Simulation summary

Within r2SCAN+rVV10, W2MoReSe8 (Pm) is found to have a DOS near EF (about ±0.4 eV) of 0.271 states/eV per atom.

PtIr₅W₆ (Pmm2, No. 25) (pressurized to 2.5 GPa) was studied in PW91, where its DOS near EF (about ±0.4 eV) equals 0.592 states/eV per atom.

Within SCAN, Mg3Ru2 (P4132) is found to have a DOS near EF (about ±0.4 eV) of 0.463 states/eV per atom.

Within DFT (PBE), HfTeSe (P3̄m1, No. 164) (+2.25% shear, axes [11̄00] and [112̄0]) is found to have a DOS near EF (about ±0.4 eV) of 0.235 states/eV per atom.